Calculated properties

Compound & Symmetry & System & Theory & Remark & Effective activation energy at 300 °C of diffusion by the Ca antisite-vacancy pair, formation plus migration (along c) [eV] \\
\hline
rhombohedral calcium disilicide (CaSi$_2$) & R$\bar{3}$m, no. 166 & 0.2 at% Si above stoichiometry & r²SCAN + dilute-defect thermodynamics & this method missed its lab check on diffusion in compounds; a lower path may exist; may not be converged with the cell's size & 9.32 \\